DFT results

Compound; Space group; System; Theory; Result
Ba2SrAg(010) surface; No. 62; 16.6 Å thick film; MS-PBEl; electronic density of states near the Fermi level (within about 0.2 eV) 1.387 states/eV per atom
BaIrIn2(001) surface; No. 63; 4.0 Å thick film; WC; electronic density of states near the Fermi level (within about 0.2 eV) 0.918 states/eV per atom
CuFeSb; -; (100) thin film, ca. 8 Å thick, outermost copper exchanged for gold; HSE; "electronic density of states near the Fermi level (within about 0.2 eV) 0.279 states/eV per atom; spin polarization near E_F 30.97 %; largest local spin magnetic moment μ_spin 3.156 μ_B"
NiCu5(10-10) surface; No. 164; 4.3 Å thick film; HSE; "electronic density of states near the Fermi level (within about 0.2 eV) 0.233 states/eV per atom; spin polarization near E_F -5.76 %; largest local spin magnetic moment μ_spin 0.971 μ_B"